DFT results

Calculations on ScAl2N3 (space group P3m1) (+1% biaxial strain in the (0001) plane) with DFT (PBEsol) yield a strain-induced change in total energy of 2.586 meV/atom and a direction-averaged in-plane stress σip (positive for tension) of 3.635 GPa.